orthorhombic NaZrNi (Cmcm), point defect V_{Ni}^0, under nickel-rich conditions; DFT (r2SCAN); formation energy: 1.62 eV